Calculations on cubic NiTlTm₄ [F-43m] with r²SCAN yield a volume of 24.6 Å³/atom.